antiperovskite Mn3NiN in Pm-3m
functional: r2SCAN meta-GGA
compression modulus: 137 GPa

tetragonal Ba2N4Nb7O6 in I4/mmm, no. 139
functional: r2SCAN meta-GGA
compression modulus: 182 GPa

monoclinic Ca7Cu7F32KY in P2, no. 3
functional: r²SCAN+U
compression modulus: 70 GPa

Mg2ZnO3 in P4/mmm
functional: r2SCAN meta-GGA
compression modulus: 175 GPa

Hf3C2P2 in P-3m1
functional: r2SCAN meta-GGA
compression modulus: 180 GPa

NiScAlO4 in P4122
functional: r²SCAN+U
compression modulus: 200 GPa

monoclinic Br2Cl4KPbRbSn in P21/m, no. 11
functional: r²SCAN+rVV10
compression modulus: 24 GPa

orthorhombic Rh4TaZn2 in Cmmm, no. 65
functional: r2SCAN meta-GGA
compression modulus: 195 GPa

Sr3LaAl8 in Pmm2
functional: r2SCAN meta-GGA
compression modulus: 51 GPa

hexagonal MoN2Ta in P63/mmc, no. 194
functional: r2SCAN meta-GGA
compression modulus: 360 GPa

tetragonal As2CsCuNi12Zn9 in P4/mmm, no. 123
functional: DFT (PBEsol)
compression modulus: 101 GPa

monoclinic KO5PdRbTe in P21/m, no. 11
functional: r2SCAN meta-GGA
compression modulus: 77 GPa